Task: estimate the PET-OMAD-S+D3(BJ) (machine-learned potential) result for rhombohedral AsCsPb (R3m).
Answer: c44 19.49 GPa, ν_VRH 0.273, longitudinal acoustic velocity (polycrystalline average) 2.567 km/s, shear sound speed (polycrystalline) 1.434 km/s and Debye temperature from elastic constants 146.4 K

Task: estimate the EAM (force field) result for rhombohedral Ag2Co2Cu (R3m).
Answer: c44 38.73 GPa, ν_VRH 0.359, longitudinal acoustic velocity (polycrystalline average) 4.609 km/s, shear sound speed (polycrystalline) 2.160 km/s and Debye temperature from elastic constants 300.8 K

Q: What does MACE-MPA-0 (machine-learned potential) give for V5Pt4Pd (P4/mmm)?
A: The c44 is 131.4 GPa and the ν_VRH is 0.286.

Q: What does PET-OMat-S (machine-learned potential) give for tetragonal CoGe2Si2W (P4/mmm)?
A: The c44 is 56.84 GPa and the ν_VRH is 0.306.

Task: estimate the SevenNet-l3i5 (machine-learned potential) result for hexagonal PtTiY (P-62m).
Answer: c44 21.20 GPa, max. Γ phonon freq. (computed cell) 229.4 cm⁻¹, ν_VRH 0.397, longitudinal acoustic velocity (polycrystalline average) 4.021 km/s, shear sound speed (polycrystalline) 1.663 km/s and Debye temperature from elastic constants 203.9 K

Task: estimate the MACE-MPA-0 (machine-learned potential) result for rhombohedral Cd5S4Se (R-3m).
Answer: c44 30.52 GPa, ν_VRH 0.311, longitudinal acoustic velocity (polycrystalline average) 4.234 km/s, shear sound speed (polycrystalline) 2.219 km/s and Debye temperature from elastic constants 266.0 K

Task: estimate the PET-OMat-S (machine-learned potential) result for tetragonal Ni9SbSi2 (P4/mmm).
Answer: c44 103.5 GPa and ν_VRH 0.305

Task: estimate the MACE-MPA-0 (machine-learned potential) result for tetragonal N4TaTi4 (I4/m).
Answer: c44 124.8 GPa, ν_VRH 0.251, longitudinal acoustic velocity (polycrystalline average) 7.619 km/s, shear sound speed (polycrystalline) 4.391 km/s and Debye temperature from elastic constants 657.5 K

Q: What does MACE-MPA-0 (machine-learned potential) give for tetragonal FePd4 (I4/m)?
A: The c44 is 94.99 GPa, the max. Γ phonon freq. (computed cell) is 194.6 cm⁻¹, the ν_VRH is 0.343, the longitudinal acoustic velocity (polycrystalline average) is 4.769 km/s, the shear sound speed (polycrystalline) is 2.332 km/s and the Debye temperature from elastic constants is 317.0 K.

Task: estimate the PET-MAD-S 1.6+D3(BJ) (machine-learned potential) result for rhombohedral zinc cyanamide (ZnCN2) (R-3m).
Answer: c44 16.49 GPa and ν_VRH 0.364

Task: estimate the SevenNet-0 (machine-learned potential) result for tetragonal CNO2Sc4 (I4/mmm).
Answer: c44 80.63 GPa, ν_VRH 0.284, longitudinal acoustic velocity (polycrystalline average) 8.489 km/s, shear sound speed (polycrystalline) 4.663 km/s and Debye temperature from elastic constants 681.4 K

Task: estimate the PET-OMat-S (machine-learned potential) result for rhombohedral Bi3KZn4 (R-3m).
Answer: c44 3.03 GPa, max. Γ phonon freq. (computed cell) 147.6 cm⁻¹, ν_VRH 0.397, longitudinal acoustic velocity (polycrystalline average) 2.215 km/s, shear sound speed (polycrystalline) 0.915 km/s and Debye temperature from elastic constants 99.20 K

Q: What does PBEsol give for Cs2NiCl5 (I4mm)?
A: The c44 is 7.74 GPa, the max. atomic spin moment ms is 0.643 μ_B, the ν_VRH is 0.282, the longitudinal acoustic velocity (polycrystalline average) is 2.458 km/s, the shear sound speed (polycrystalline) is 1.353 km/s and the Debye temperature from elastic constants is 142.2 K.

Q: What does PET-OMAD-S (machine-learned potential) give for LaPt2Zn2 (I4/mmm)?
A: The c44 is 16.89 GPa and the ν_VRH is 0.441.

Q: What does MACE-MPA-0 (machine-learned potential) give for β-cristobalite silica (I-42d)?
A: The c44 is 21.23 GPa, the ν_VRH is 0.069, the longitudinal acoustic velocity (polycrystalline average) is 5.559 km/s, the shear sound speed (polycrystalline) is 3.783 km/s and the Debye temperature from elastic constants is 489.4 K.
When SiO2 (alpha-quartz, P3121) is measured, the Debye temperature is 572 K (single crystal, 298 K, from elastic constants). When SiO2 (amorphous) is measured, the transverse speed of sound is 3.76 km/s. When SiO2 (amorphous, fused quartz) is measured, the longitudinal speed of sound is 5.96 km/s (isotropic glass). When SiO2 (amorphous, vitreous) is measured, the Poisson's ratio is 0.17 (298 K).

Q: What does PET-OMAD-S (machine-learned potential) give for In2PSb (I-42d)?
A: The c44 is 34.03 GPa, the ν_VRH is 0.302, the estimated Vickers hardness (empirical correlation) is 3.663 GPa, the longitudinal acoustic velocity (polycrystalline average) is 3.991 km/s, the shear sound speed (polycrystalline) is 2.124 km/s and the Debye temperature from elastic constants is 228.6 K.